First-principles data

According to r2SCAN, V_Pt^{0} (next to 1 Pt and 4 Sb) in BaPt2Sb2 (space group C2/m, monoclinic) (relative to the pure elements, supercell of 40 atoms) has an energy of formation of 0.51 eV.